Computed values

monoclinic ZrO2 (space group P21/c), Mg on Zr's site next to a vacancy of O, charge +1, spin 1/2, on the O site with 3 Zr at a mean 2.09 Å, about C1 symmetry, nucleus: Zr with 7 O at 2.04 to 2.28 Å, 4.64 Å from the atom with the most spin by DD-PBE0 on HSE06 geometries (remark: this charge is never the stable one; the isotropic part lacks core polarization) → axial ⁹¹Zr hyperfine coupling b (A∥ = a + 2b) -1.12 MHz
HfZrO4 (space group Pc), C on O's site next to C on O's site, polar orthorhombic phase, Hf and Zr in alternate (001) planes, charge +1, spin 1/2, on the O site with 2 Hf and 2 Zr at a mean 2.19 Å and the O site with 2 Hf and 2 Zr at a mean 2.19 Å, about C1 symmetry, nucleus: Zr with 6 O at 1.97 to 2.43 Å and 2 C at 2.28 to 2.32 Å, 2.28 Å from the atom with the most spin by PBEsol on HSE06 geometries (remark: hardly checked against measurements for such a metal; this charge is never the stable one; the orbital term is left out, and may be large; the isotropic part lacks core polarization) → axial ⁹¹Zr hyperfine coupling b (A∥ = a + 2b) -6.18 MHz